{"formula": "ThPa2Fe", "sg": "Cmcm", "xc": "r2SCAN meta-GGA", "plasma frequency [eV]": 4.66, "rms Fermi velocity [×10⁵ m/s]": 4.02, "resistivity times mean free path [×10⁻¹⁶ Ω m²]": 9.89, "lowest plasma frequency [eV]": 3.61, "highest plasma frequency [eV]": 5.26, "resistivity times mean free path along best axis [×10⁻¹⁶ Ω m²]": 7.44}
{"formula": "tetragonal MgZr2TiN", "sg": "P4/mmm", "xc": "r2SCAN meta-GGA", "plasma frequency [eV]": 2.85, "rms Fermi velocity [×10⁵ m/s]": 3.26, "resistivity times mean free path [×10⁻¹⁶ Ω m²]": 21.3, "lowest plasma frequency [eV]": 2.85, "highest plasma frequency [eV]": 2.86, "resistivity times mean free path along best axis [×10⁻¹⁶ Ω m²]": 17.5}
{"formula": "orthorhombic Sc6Fe2Ga", "sg": "Immm", "xc": "r2SCAN meta-GGA", "plasma frequency [eV]": 1.51, "rms Fermi velocity [×10⁵ m/s]": 1.55, "resistivity times mean free path [×10⁻¹⁶ Ω m²]": 37.4, "lowest plasma frequency [eV]": 1.14, "highest plasma frequency [eV]": 1.77, "resistivity times mean free path along best axis [×10⁻¹⁶ Ω m²]": 27.7}
{"formula": "orthorhombic Y4Zn5Ge6", "sg": "Cmc2_1", "xc": "r2SCAN meta-GGA", "plasma frequency [eV]": 1.32, "rms Fermi velocity [×10⁵ m/s]": 4.07, "resistivity times mean free path [×10⁻¹⁶ Ω m²]": 125, "lowest plasma frequency [eV]": 0.96, "highest plasma frequency [eV]": 1.57, "resistivity times mean free path along best axis [×10⁻¹⁶ Ω m²]": 92.4}
{"formula": "Ti4RhIn3", "sg": "P4/mmm", "xc": "r2SCAN meta-GGA", "plasma frequency [eV]": 2.93, "rms Fermi velocity [×10⁵ m/s]": 2.63, "resistivity times mean free path [×10⁻¹⁶ Ω m²]": 17.2, "lowest plasma frequency [eV]": 1.61, "highest plasma frequency [eV]": 3.40, "resistivity times mean free path along best axis [×10⁻¹⁶ Ω m²]": 12.6}
{"formula": "tetragonal ErCu4Al8", "sg": "I4/mmm", "xc": "r2SCAN meta-GGA", "plasma frequency [eV]": 4.50, "rms Fermi velocity [×10⁵ m/s]": 6.82, "resistivity times mean free path [×10⁻¹⁶ Ω m²]": 17.4, "lowest plasma frequency [eV]": 4.44, "highest plasma frequency [eV]": 4.61, "resistivity times mean free path along best axis [×10⁻¹⁶ Ω m²]": 16.3}
{"formula": "tetragonal Ca2IrCu3Ga4", "sg": "P-4m2", "xc": "r2SCAN meta-GGA", "plasma frequency [eV]": 4.95, "rms Fermi velocity [×10⁵ m/s]": 6.76, "resistivity times mean free path [×10⁻¹⁶ Ω m²]": 14.4, "lowest plasma frequency [eV]": 2.57, "highest plasma frequency [eV]": 5.78, "resistivity times mean free path along best axis [×10⁻¹⁶ Ω m²]": 10.6}
{"formula": "tetragonal LaPtGa6", "sg": "P4/mmm", "xc": "r2SCAN meta-GGA", "plasma frequency [eV]": 4.68, "rms Fermi velocity [×10⁵ m/s]": 7.61, "resistivity times mean free path [×10⁻¹⁶ Ω m²]": 18.1, "lowest plasma frequency [eV]": 3.64, "highest plasma frequency [eV]": 5.13, "resistivity times mean free path along best axis [×10⁻¹⁶ Ω m²]": 15.5}
{"formula": "tetragonal MgPd9In2", "sg": "P4/mmm", "xc": "r2SCAN meta-GGA", "plasma frequency [eV]": 4.75, "rms Fermi velocity [×10⁵ m/s]": 3.99, "resistivity times mean free path [×10⁻¹⁶ Ω m²]": 10.5, "lowest plasma frequency [eV]": 4.46, "highest plasma frequency [eV]": 4.88, "resistivity times mean free path along best axis [×10⁻¹⁶ Ω m²]": 10.0}
{"formula": "Ti3MoN4", "sg": "Pm-3m", "xc": "r2SCAN meta-GGA", "plasma frequency [eV]": 7.48, "rms Fermi velocity [×10⁵ m/s]": 6.18, "resistivity times mean free path [×10⁻¹⁶ Ω m²]": 5.59}
{"formula": "rhombohedral Li3Ni3Sn2", "sg": "R3m", "xc": "r2SCAN meta-GGA", "plasma frequency [eV]": 4.56, "rms Fermi velocity [×10⁵ m/s]": 5.02, "resistivity times mean free path [×10⁻¹⁶ Ω m²]": 13.9, "lowest plasma frequency [eV]": 3.33, "highest plasma frequency [eV]": 5.07, "resistivity times mean free path along best axis [×10⁻¹⁶ Ω m²]": 11.4}
{"formula": "NbCuIn", "sg": "I4mm", "xc": "r2SCAN meta-GGA", "plasma frequency [eV]": 4.53, "rms Fermi velocity [×10⁵ m/s]": 6.12, "resistivity times mean free path [×10⁻¹⁶ Ω m²]": 15.2, "lowest plasma frequency [eV]": 2.69, "highest plasma frequency [eV]": 5.22, "resistivity times mean free path along best axis [×10⁻¹⁶ Ω m²]": 11.4}